Computed values

According to PBEsol, polar o-phase HfO2 with Si on 6.25% of cation sites, the dopants occupying neighbouring cation planes one after another, perpendicular to the Pca2_1 c axis (supercell of Hf30Si2O64, σ_ij = 0 for all components) has a mean strain-clamped static permittivity, electronic plus ionic of 23.0, a static dielectric constant along the long a axis at fixed strain of 19.1, an ε_22(0), electronic plus ionic, at fixed strain of 24.9 and an ε_cc(0) at fixed strain, c being the polar axis of 25.0.
At the RPBE//r²SCAN+rVV10 level, the reaction Hf* + 4 F* + 3 C2H6(g) → Hf vacancy + HfF(C2H5)3(g) + 3 HF(g) at a top Hf atom (originally bonded to 5 F and 1 O) on amorphous HfO2 with 6.7 F per nm² (1.19 nm² cell) (remark: r2SCAN+rVV10 missed its lab check on which materials etch; one patch of a glass that a learned potential made; the surface is metastable, as it has a lower form) shows an energy change of the overall reaction per etched atom of 8.99 eV.
At the ωB97M-V/SMD//B3LYP-D4 level, the third transition state in the aqueous cleavage of the Si-N bond of Si(NHSiH3)2F-NHSiH3 (a cluster model of silicon nitride) by NH2O⁻ (3 further explicit waters, etchant at 1 mol/L, associative path; at this point: Si-N breaks) shows a Si(central)–N(leaving) Wiberg index of 0.14, an IAO charge on the central Si atom of 1.85 e and an IAO charge on the leaving N of -1.02 e.
At the transition-state theory on r²SCAN+rVV10 level, the etch step H2O2(g) → H2O (near the surface, with no covalent bond to it) + O (on its neighbour Si and the site's own Si), with the surface's Si-Si (the named bond) parted (the first reaction of H2O2 near the Si-Si back bond of (*Si)3SiH) on Si(111) with every top Si atom bearing a single H (cell area 1.15 nm²) (remark: this method missed its lab check on barriers; a structure isn't fully relaxed; another bond may react more easily) shows a log10 of the rate per empty site in s⁻¹ for gas-phase reactant at 1 Torr crossing the barrier at 25 °C of -10.9, a log10 of the rate per empty site in s⁻¹ for gas-phase reactant at 1 Torr crossing the barrier at 250 °C of -5.2, a log10 of the rate per empty site in s⁻¹ for gas-phase reactant at 1 Torr crossing the barrier at 600 °C of -1.9, a log10 k (k in s⁻¹) at 25 °C, starting from the adsorbed state of -3.8 and a log10 k (k in s⁻¹) at 250 °C, starting from the adsorbed state of 2.9.